Simulation summary

At the harmonic transition-state theory on rev-vdW-DF2 level, the reaction MoO2Cl2* + Al* → MoO2Cl* + AlCl* on the Mo(111) surface (remark: this method missed its lab check on barriers) shows a log10 of the forward reaction rate per site in s⁻¹ at unit coverages and 200 °C of 7.0, a log10 of the forward reaction rate per site in s⁻¹ at unit coverages and 300 °C of 8.0, a log10 of the forward reaction rate per site in s⁻¹ at unit coverages and 400 °C of 8.7 and a log10 k_b (s⁻¹ per site, unit coverages) at 300 °C of 5.1. At the harmonic transition-state theory on RPBE//rev-vdW-DF2 level, the reaction Ti(NH3)Cl* → Ti(NH2)Cl* + H* on N/Ti-terminated TiN(100) shows a base-10 logarithm of the forward reaction rate constant in s⁻¹ at 200 °C of 6.2, a base-10 logarithm of the forward reaction rate constant in s⁻¹ at 300 °C of 7.2, a base-10 logarithm of the forward reaction rate constant in s⁻¹ at 400 °C of 7.9 and a log10 k_b (s⁻¹ per site, unit coverages) at 300 °C of 0.7. At the harmonic transition-state theory on rev-vdW-DF2 level, the reaction Ru(C2H5)Cp(CO)2* → RuCp(CO)2* + C2H5* on Ru(0001) precovered with 1.9 (Cp) per nm² (surface cell area 1.59 nm²) (remark: this method missed its lab check on clean surfaces' barriers; may be too fast, as any rise to the separated fragments isn't counted) shows a base-10 logarithm of the forward reaction rate constant in s⁻¹ at 200 °C of 5.9, a base-10 logarithm of the forward reaction rate constant in s⁻¹ at 300 °C of 7.1, a base-10 logarithm of the forward reaction rate constant in s⁻¹ at 400 °C of 8.0 and a log₁₀ of the reaction probability per gas-surface collision at 300 °C, without blocking by the layer of 0.0. According to harmonic transition-state theory on RPBE//rev-vdW-DF2, the elementary step SiH3SiHSiH3* → SiH3SiH* + SiH3* on Si-terminated RhSi(011) in the MnP structure (b < a < c setting) (remark: an adsorbate has partly split) has a base-10 logarithm of the forward reaction rate constant in s⁻¹ at 200 °C of 9.4, a base-10 logarithm of the forward reaction rate constant in s⁻¹ at 300 °C of 10.2 and a base-10 logarithm of the forward reaction rate constant in s⁻¹ at 400 °C of 10.7. At the harmonic transition-state theory on optB88-vdW//rev-vdW-DF2 level, the reaction Al(iPr-amd)(CH3)2* → Al(iPr-amd)(CH3)* + CH3* on Cu(111) (iPr-amd: N,N'-diisopropylacetamidinate) (remark: the same calculation in rev-vdW-DF2 missed its lab check on barriers) shows a base-10 logarithm of the forward reaction rate constant in s⁻¹ at 200 °C of 2.2, a base-10 logarithm of the forward reaction rate constant in s⁻¹ at 300 °C of 3.7, a base-10 logarithm of the forward reaction rate constant in s⁻¹ at 400 °C of 4.8, a log10 k_b (s⁻¹ per site, unit coverages) at 300 °C of 4.9 and a log10 of the reaction probability per incident gas molecule at 300 °C of -4.8. According to harmonic transition-state theory on r2SCAN+rVV10//rev-vdW-DF2, the reaction TaI5* + AlCl2* → TaI4* + AlCl2I* on the Al-terminated Al3Ta(110) surface (remark: the same calculation in rev-vdW-DF2 missed its lab check on barriers; a lower minimum lies just before the saddle) has a log10 of the forward reaction rate per site in s⁻¹ at unit coverages and 200 °C of 13.0, a log10 of the forward reaction rate per site in s⁻¹ at unit coverages and 300 °C of 13.0 and a log10 of the forward reaction rate per site in s⁻¹ at unit coverages and 400 °C of 12.8. At the harmonic transition-state theory on RPBE//rev-vdW-DF2 level, the step in which adsorbed Al(CH3)3F and adsorbed RhF5 react to give adsorbed Al(CH3)2F and adsorbed Rh(CH3)F5 on Al/Rh-terminated RhAl(110) (remark: only an estimate, as no saddle converged; further bonds break past the saddle) shows a log10 of the forward reaction rate per site in s⁻¹ at unit coverages and 200 °C of -5.8, a log10 of the forward reaction rate per site in s⁻¹ at unit coverages and 300 °C of -2.5, a log10 of the forward reaction rate per site in s⁻¹ at unit coverages and 400 °C of -0.2 and a log10 k_b (s⁻¹ per site, unit coverages) at 300 °C of 2.2. According to harmonic transition-state theory on rev-vdW-DF2, Al(CH3CH(CH2)CH3)_ads + H_ads → Al_ads + CH3CH(CH3)CH3_ads on a NiAl(110) slab with a mixed Al/Ni top layer (remark: this method missed its lab check on barriers) has a log10 of the forward reaction rate per site in s⁻¹ at unit coverages and 200 °C of -5.0, a log10 of the forward reaction rate per site in s⁻¹ at unit coverages and 300 °C of -1.9, a log10 of the forward reaction rate per site in s⁻¹ at unit coverages and 400 °C of 0.4 and a log10 k_b (s⁻¹ per site, unit coverages) at 300 °C of 2.8. At the harmonic transition-state theory on RPBE//rev-vdW-DF2 level, *AlH(CH3)2Cl → *AlH(CH3)Cl + *CH3 on the Al-terminated (100) facet of RuAl (remark: a lower path, on which other bonds change too, may exist) shows a base-10 logarithm of the forward reaction rate constant in s⁻¹ at 200 °C of 2.3, a base-10 logarithm of the forward reaction rate constant in s⁻¹ at 300 °C of 4.5, a base-10 logarithm of the forward reaction rate constant in s⁻¹ at 400 °C of 6.0 and a log10 k_b (s⁻¹ per site, unit coverages) at 300 °C of 1.2. At the harmonic transition-state theory on RPBE//rev-vdW-DF2 level, the elementary step CH2C(CH2)O* + * → CH2C(CH)O* + H* on Ir(111) shows a base-10 logarithm of the forward reaction rate constant in s⁻¹ at 200 °C of 5.6, a base-10 logarithm of the forward reaction rate constant in s⁻¹ at 300 °C of 7.0, a base-10 logarithm of the forward reaction rate constant in s⁻¹ at 400 °C of 8.1 and a log10 k_b (s⁻¹ per site, unit coverages) at 300 °C of 8.0. At the harmonic transition-state theory on rev-vdW-DF2 level, the elementary step CHC(C)OH* + * → CHC(C)O* + H* on Rh(211) (remark: this method missed its lab check on barriers) shows a base-10 logarithm of the forward reaction rate constant in s⁻¹ at 200 °C of 6.2, a base-10 logarithm of the forward reaction rate constant in s⁻¹ at 300 °C of 7.4, a base-10 logarithm of the forward reaction rate constant in s⁻¹ at 400 °C of 8.2 and a log10 k_b (s⁻¹ per site, unit coverages) at 300 °C of 7.3. At the harmonic transition-state theory on r2SCAN+rVV10//rev-vdW-DF2 level, the reaction Ru(acac)* → Ru* + acac* on Ru/Si-terminated CsCl-type RuSi(110) (acac: acetylacetonate) (remark: the same calculation in rev-vdW-DF2 missed its lab check on barriers) shows a base-10 logarithm of the forward reaction rate constant in s⁻¹ at 200 °C of 2.3, a base-10 logarithm of the forward reaction rate constant in s⁻¹ at 300 °C of 4.1, a base-10 logarithm of the forward reaction rate constant in s⁻¹ at 400 °C of 5.4 and a log10 k_b (s⁻¹ per site, unit coverages) at 300 °C of 10.6.